DFT results

formula & case & method & remark & shortest Ta–Ta bond [Å] & max. Ta-Ta bond distance [Å] & Ta–Ti bond length to the adsorbate [Å] \\
\hline
bare Ta(110) & surface Ta atom (bonded to 10 Ta, and to Ti of the adsorbate; level with the adsorbate-free surface's top heavy atom) beside the adsorbed product of the step Ti(NMe2)4 → Ti(NMe2)3* + NMe2*, coverage 0.81 per nm² & r2SCAN+rVV10 & the product may have lower forms & 2.74 & 3.38 & 2.75 \\